{"formula": "ordered AlP0.25As0.75", "sg": "I-42m", "case": "germanium replacing phosphorus, 1 of 5 replaced", "xc": "PBEsol+D3(BJ)", "remark": "doubtful", "total spin moment ms of the cell [μB]": 0.000, "maximum spin magnetic moment on a single atom [μB]": 0.000}
{"formula": "tantalum tetratelluride", "sg": "Cccm", "case": "cobalt replacing tantalum, 1 of 8 replaced", "xc": "DFT (PBEsol)", "total spin moment ms of the cell [μB]": 2, "maximum spin magnetic moment on a single atom [μB]": 1.503}